formula, symmetry, method, effective mass of electrons [mₑ]
Hg3Se2Br2, "C2/m, #12", r²SCAN+rVV10, 0.27
Tl3In3VBr8, "R-3m, #166", r²SCAN+U+rVV10, 0.30
Ba2Ti11O24, "P1, #1", r²SCAN, 7.80
Er4(Te4O10)(SO4)4, "P-1, #2", r²SCAN, 1.30